First-principles data

orthorhombic silver indium diselenide [Pmc21]; r2SCAN; r2SCAN electronic dielectric constant: 8.23 [expt.: AgInSe2 (chalcopyrite, I-42d): electronic permittivity = 7.2]
monoclinic TiSe2O6 [P21/c]; r2SCAN; r2SCAN electronic dielectric constant: 4.39
NaGaTe2 [I4/mcm]; r2SCAN; r2SCAN electronic dielectric constant: 8.35
monoclinic NaSbS2 [C2/c]; r2SCAN; r2SCAN electronic dielectric constant: 7.34
orthorhombic BiSnRb [C2221]; r2SCAN; r2SCAN electronic dielectric constant: 14.45
orthorhombic Cs4TeI2 [Cmmm]; r2SCAN; r2SCAN electronic dielectric constant: 2.71
triclinic Be2LiCsI3BrCl2 [P1]; r2SCAN; r2SCAN electronic dielectric constant: 3.14
rhombohedral RhCo3O6 [R3]; r2SCAN; r2SCAN electronic dielectric constant: 13.22
cubic CaK6Cl8 [Fm-3m]; r2SCAN; r2SCAN electronic dielectric constant: 2.20
tetragonal In4LaCsI8 [I-4]; r2SCAN; r2SCAN electronic dielectric constant: 5.66
cotunnite HfO2 [Pnma]; r2SCAN; r2SCAN electronic dielectric constant: 5.32 [expt.: HfO2 (phase not stated): electronic permittivity = 4 (refractive index squared)]
tetragonal LuCa2O2N [I4/mmm]; r2SCAN; r2SCAN electronic dielectric constant: 5.23
tetragonal zinc indium telluride [I-4]; r2SCAN; r2SCAN electronic dielectric constant: 8.74
rhombohedral Al2NdLaO6 [R32]; r2SCAN; r2SCAN electronic dielectric constant: 4.32
SiC [Pmn21]; r2SCAN; r2SCAN electronic dielectric constant: 6.55 [expt.: SiC (3C, F-43m): electronic permittivity = 6.5]
trigonal Nb3TeBr4Cl3 [P3m1]; r2SCAN; r2SCAN electronic dielectric constant: 5.93
cubic Be4B6O13 [I-43m]; r2SCAN; r2SCAN electronic dielectric constant: 2.88
tetragonal hafnium titanate [I41/a]; r2SCAN; r2SCAN electronic dielectric constant: 5.32
GaAlSb2 [P-4m2]; r2SCAN; r2SCAN electronic dielectric constant: 12.25
tetragonal Al2MgSe4 [I-42m]; r2SCAN; r2SCAN electronic dielectric constant: 5.01
hexagonal YGaO3 [P63cm]; r2SCAN; r2SCAN electronic dielectric constant: 3.90
monoclinic BiRb2SbF8 [P21]; r2SCAN; r2SCAN electronic dielectric constant: 2.56
sillimanite (Al2SiO5) [Pnma]; r2SCAN; r2SCAN electronic dielectric constant: 2.74
VTcTe [F-43m]; r2SCAN; r2SCAN electronic dielectric constant: 30.05
orthorhombic In2Zn4As3I5 [Cmm2]; r2SCAN; r2SCAN electronic dielectric constant: 6.42
GaVO4 [Cmcm]; r2SCAN; r2SCAN electronic dielectric constant: 4.14
monoclinic IrMgSbS3 [P21]; r2SCAN; r2SCAN electronic dielectric constant: 11.36
beta-lutetium pyrosilicate; r2SCAN; r2SCAN electronic dielectric constant: 3.10
BaTaNbO6 [P3]; r2SCAN; r2SCAN electronic dielectric constant: 3.81
tetragonal SnIn2CdP4 [I-4]; r2SCAN; r2SCAN electronic dielectric constant: 10.35
orthorhombic NbTlO2Cl2 [Amm2]; r2SCAN; r2SCAN electronic dielectric constant: 4.55
α-vanadium(V) oxide; r2SCAN; r2SCAN electronic dielectric constant: 5.26 [expt.: electronic permittivity = 4]